DFT results

Calculations on nordenskiöldine (CaB$_2$SnO$_6$) with PBEsol yield a calculated band gap of 3.62 eV.
Calculations on Cu3Au-type Cu$_3$Pd (+1% (001) biaxial strain) with MEAM (force field) yield an energy relative to the unstrained cell of 0.948 meV/atom and a mean in-plane stress, positive in tension of 1.233 GPa.
Calculations on SnSi$_2$Ge$_3$ [Cm, monoclinic] (Cm configuration) with PET-OMat-S (machine-learned potential) yield a volume of 24.4 Å³/atom.
With MACE-MPA-0 (machine-learned potential), we obtain for zinc tin chloride (ZnSnCl$_6$) [R$\bar{3}$, rhombohedral] a volume of 25.2 Å³/atom.